WSi3C4 [Cm], (010)-oriented surface, 4.6 Å thick layer / PBEsol / surface energy γ: 2.22 J/m2
WPt2Ni, (100) film, about 10 Å thick ({110} on the underlying tetragonal axes), with Mn for the outermost Ni / HSE06 / near-Fermi-level density of states (DOS, window half-width ≈ 0.2 eV): 0.451 states/eV per atom / spin polarization near the Fermi level: -8.42 % / largest atomic spin magnetic moment: 4.492 Bohr magnetons
Co7Ni [Fm-3m] / r²SCAN / magnetization M: 1.68 μB per atom
VRuAg2 [P4/nmm], (100)-oriented surface, 8.8 Å thick layer / rev-vdW-DF2 / near-Fermi-level density of states (DOS, window half-width ≈ 0.2 eV): 0.499 states/eV per atom